Computed values

PdAl<sub>2</sub> in Fm-3m by HSEsol -> electronic density of states near the Fermi level (within about 0.2 eV) 0.318 states/eV per atom, Fermi velocity averaged over the Fermi surface 12.84 10⁵ m/s
Zr2C3 in Cmcm by PBEsol -> electronic density of states near the Fermi level (within about 0.2 eV) 0.227 states/eV per atom
MgYNi<sub>4</sub> in F-43m by mBEEF -> electronic density of states near the Fermi level (within about 0.2 eV) 0.652 states/eV per atom
Ga<sub>4</sub>N<sub>3</sub>P in R3m, at 2 GPa by PBEsol -> electronic density of states near the Fermi level (within about 0.2 eV) 0.073 states/eV per atom
BaZnSb<sub>2</sub> in P4/nmm by r²SCAN+rVV10 -> electronic density of states near the Fermi level (within about 0.2 eV) 0.129 states/eV per atom
K2TaBr6 in Fm-3m by SCAN -> electronic density of states near the Fermi level (within about 0.2 eV) 0.966 states/eV per atom
SrHfSb<sub>2</sub> in R-3m by rVV10 -> electronic density of states near the Fermi level (within about 0.2 eV) 0.223 states/eV per atom, Fermi velocity averaged over the Fermi surface 5.738 10⁵ m/s
NbTaGe in I4/mmm by HSE06 -> electronic density of states near the Fermi level (within about 0.2 eV) 0.424 states/eV per atom, Voigt–Reuss–Hill shear modulus 62.20 GPa, Young's modulus (Voigt–Reuss–Hill average) 168.2 GPa, second-order elastic constant C<sub>11</sub> 222.4 GPa, second-order elastic constant C<sub>12</sub> 191.7 GPa, second-order elastic constant C<sub>13</sub> 126.3 GPa
La<sub>2</sub>BiAs in P4/mmm, at 1 GPa by PBEsol -> electronic density of states near the Fermi level (within about 0.2 eV) 0.120 states/eV per atom
WHfS<sub>4</sub> in P-6m2, on the lattice of WMoS4 by LDA -> electronic density of states near the Fermi level (within about 0.2 eV) 0.206 states/eV per atom
Ag in Im-3m by PBEsol -> electronic density of states near the Fermi level (within about 0.2 eV) 0.280 states/eV per atom, Fermi velocity averaged over the Fermi surface 13.75 10⁵ m/s
VPt<sub>8</sub> in I4/mmm by WC -> electronic density of states near the Fermi level (within about 0.2 eV) 1.040 states/eV per atom
corundum-type V2O3 in R-3c by LDA -> electronic density of states near the Fermi level (within about 0.2 eV) 0.616 states/eV per atom, spin polarization P close to the Fermi level -5.46 %, largest atomic spin magnetic moment 0.823 μ_B [measured: ordered moment = 1.2 μB (for V)]
Pt<sub>3</sub>Cu<sub>4</sub> in R3m, at 3 GPa by OFR2 -> electronic density of states near the Fermi level (within about 0.2 eV) 0.494 states/eV per atom
IrCo3Al4 in P4/mmm by WC -> electronic density of states near the Fermi level (within about 0.2 eV) 0.473 states/eV per atom
Co<sub>3</sub>Ni in P-6m2, at 8 GPa by optB86b-vdW+SOC -> electronic density of states near the Fermi level (within about 0.2 eV) 0.957 states/eV per atom, largest atomic spin magnetic moment 1.556 μ_B, largest magnitude of the atomic orbital moment μ<sub>L</sub> 0.064 μ_B